## NbTiSiGe (space group Pmm2, No. 25), (001) in-plane biaxial strain of -1%
RPBE results
DOS near E_F (about ±0.2 eV): 0.528 states/eV per atom

## HgNiF3 (space group Pm-3m, No. 221), spin-restricted
BLYP+U results
remark: doubtful: it includes the strain energy of another functional's geometry
relative energy E_rel (FM-initialized state taken as zero): 2955 meV per Ni atom

## NbTiC2 (space group R-3m, No. 166), +3.6% [1-100]/[11-20] shear strain
r2SCAN results
average nearest-neighbor distance ⟨d_NN⟩: 2.173 Å
shortest C–neighbor distance in the first coordination shell: 2.163 Å
longest C bond length in the first coordination shell: 2.240 Å

## body-centered tetragonal indium metal, (001) biaxial strain, ε_∥ = +3%, ε_⊥ = 0
PET-OMAD-S (machine-learned potential) results
remark: doubtful
E_strained − E_unstrained: 10.96 meV per atom
mean in-plane stress (negative in compression): 2.167 GPa